Calculated properties

Compound & Space group & System & Method & Remark & Result \\
\hline
orthorhombic NbTaK2O6 & #44 & neutral missing O atom (site 2 of 3), periodic cell with 30 atoms & DFT-r2SCAN & doubtful: the moment doesn't fit the electron count, so bands are partly filled on this k-mesh & total spin magnetic moment of the cell 1.026 Bohr magnetons; largest atomic spin magnetic moment 0.116 Bohr magnetons \\
trigonal calcium digermanide & #164 & - & DFT-HSE06 & - & average DOS within approximately ±0.4 eV of the Fermi level 0.168 states/eV per atom \\
tetragonal Ni3Co3Fe2 & #115 & substitutional Mo on the Fe site (next to 8 Co and 4 Ni), sublattice concentration 1/8 & r²SCAN+rVV10 & doubtful: it includes the strain energy of another functional's geometry & substitution energy 0.9 eV \\
Sr2Cu7AgAs4 & Cc & far pair & HSE12s & - & average DOS within approximately ±0.4 eV of the Fermi level 0.141 states/eV per atom \\
pyrite-type magnesium ditelluride & - & (110) surface plane, 5.0 Å slab & PET-OMat-S (machine-learned potential) & - & surface energy γ 0.3 J/m² \\
monoclinic ZnGePAs & #9 & (010) surface plane, 7.8 Å slab & DFT-HSE06 & - & mean nearest-neighbour (NN) spacing 2.336 Å; z_max − z_min of the slab's atomic positions 6.623 Å; shortest interatomic distance 2.217 Å \\
rhombohedral IrFe3Sc2 & #166 & neutral Fe antisite on the Sc site, periodic cell with 24 atoms & DFT-r2SCAN & - & mean outward NN displacement Δr around the defect -0.032 Å; maximum change in position of a host atom 0.084 Å \\
CuGaSTe & Cc & - & DFT-r2SCAN & - & harmonic mean of the directional hole effective masses 0.285 m_e \\
rhombohedral Ni5Mg3O8 & #166 & substitutional Pd on the Ni site (site 1 of 3), sublattice concentration 1/10 & DFT-PBEsol & not the ground state; doubtful: the cells may be in different spin or electronic states, so their differences needn't come from the stated change & substitution energy 1.9 eV \\
hexagonal RuMoNbC & #187 & (11-20) surface plane, 7.5 Å slab & DFT-HSE06 & doubtful: it includes the strain energy of another functional's geometry & surface energy γ 2.8 J/m² \\
trigonal InGeGaTe3 & #156 & - & MACE-MPA-0 (machine-learned potential) & - & K0 42 GPa \\
Cu3Ag2 & - & film, in (101) orientation,, t ≈ 8 Å, outermost Ag atoms replaced with Ti & DFT-PBEsol & - & mean nearest-neighbour (NN) spacing 2.485 Å; out-of-plane distance between the outermost atoms 7.201 Å; distance from a substituted site to the nearest host atom in the film 2.551 Å \\
monoclinic Au2AgI4 & #5 & - & OFR2 & - & average DOS within approximately ±0.4 eV of the Fermi level 0.697 states/eV per atom \\
hexagonal In5PdY3 & #189 & - & DFT-PBEsol & - & a 7.384 Å; lattice constant c 4.436 Å; D_calc 7.510 g cm⁻³; mean nearest-neighbour (NN) spacing 2.892 Å; average distance between Y and its 11 nearest neighbours 3.287 Å \\
orthorhombic SnAg2RaSe4 & #23 & (100) surface plane, 10.5 Å slab & HISS & doubtful: the cells may differ in a second way, such as a distortion that only some of them made, so their differences needn't come from the stated change & calculated minimum direct band gap 1.919 eV \\
tetragonal ScY2Ge2 & #127 & (100) surface plane, 7.3 Å slab & DFT-HSE06 & doubtful: it includes the strain energy of another functional's geometry & surface energy γ 1.6 J/m² \\